First-principles data

- cotunnite-type zirconia, (010) facet: r²SCAN E_surf 1.41 J m⁻² [expt.: ZrO2 (amorphous): mean surface energy = 0.5 J/m² (surface in air, drop solution calorimetry)]
- Rh2O3(II)-type ferric oxide (Pbcn), (210) facet: r²SCAN+U E_surf 1.27 J m⁻² [expt.: Fe2O3 (R-3c): mean surface energy = 1.357 J/m²]
- Ta2RuSi (P42/n), (100) facet: r²SCAN E_surf 2.30 J m⁻²
- MnGeO4 (Pmn21), (031) facet: r²SCAN+U (remark: may be polar) E_surf 1.31 J m⁻²
- zavaritskite (bismuth oxyfluoride), (001) facet: r²SCAN E_surf 0.19 J m⁻²
- Mg3NbFeCo (F-43m), (111) facet: r²SCAN E_surf 1.25 J m⁻²
- Ti3BO (Cmcm), (131) surface: r²SCAN E_surf 2.29 J m⁻²
- Cs3SI (Pnma), (100) facet: r²SCAN E_surf 0.14 J m⁻²